{"compound": "gaseous GaFI⁺", "system": "singlet, cation of: fluoroiodogallium", "method": "ωB97X-D3(BJ)", "Ga-F distance [Å]": 1.681, "Ga-I distance [Å]": 2.331, "F-Ga-I angle [degrees]": 180}
{"compound": "gaseous GaF2Br⁺", "system": "doublet, cation of: bromodifluorogallium", "method": "ωB97X-D3(BJ)", "Ga-F distance (center to ligand) [Å]": 1.694, "Ga-Br distance [Å]": 2.461, "smallest Br-Ga-F angle [degrees]": 105, "largest Br-Ga-F angle [degrees]": 106, "F-Ga-F angle [degrees]": 149}
{"compound": "gaseous GaF3(OMe2)", "method": "PBE0-D3(BJ)", "Ga-F distance (centre to ligand) [Å]": 1.746, "Ga-O distance (centre to ligand) [Å]": 1.998, "intrinsic atomic orbital charge on the central Ga [e]": 1.49, "Bader charge on the central Ga [e]": 2.10}
{"compound": "GaF3 + SiH2Cl2 → GaClF2 + SiH2ClF (gas-phase ligand exchange)", "method": "ωB97X-D3(BJ)", "Ga-F distance (reacting bond in the first reactant) [Å]": 1.73, "Ga-F Mayer bond order (reacting bond in the first reactant)": 1.06, "Hirshfeld charge on the Ga in the first reactant [e]": 0.83, "Si-Cl distance (reacting bond in the second reactant) [Å]": 2.04, "Si-Cl Mayer bond order (reacting bond in the second reactant)": 1.18, "Hirshfeld charge on the Si in the second reactant [e]": 0.35}